Pb3W2Tc2O13 [Fmm2] was studied in r2SCAN+U, where its magnetic moment per atom equals 0.0 μB/atom.
Within r²SCAN, LaSbOSe2 [P-42m] is found to have a magnetic moment per atom of 0.0 μB/atom.
Cs3InAs2 [Ibam] was studied in r2SCAN+rVV10, where its magnetic moment per atom equals 0.0 μB/atom.
Within r²SCAN, MnPdSb [P4/nmm] is found to have a magnetic moment per atom of 1.4 μB/atom. As measured, MnPdSb (C1b, F-43m) has a saturation moment per atom of 1.32 μB.
Within r2SCAN+rVV10, NaBe(CO3)(OH) [P2_1] is found to have a magnetic moment per atom of 0.0 μB/atom.
K3Ca(PO4)2 [C2/m] was studied in r²SCAN (remark: the magnetic order is undecided), where its magnetic moment per atom equals 0.1 μB/atom.
Within r²SCAN, MgRh6Sb4 [P-6m2] is found to have a magnetic moment per atom of 0.0 μB/atom.
KLiYF5 (KLYF) [P2_1/c] was studied in r²SCAN, where its magnetic moment per atom equals 0.0 μB/atom.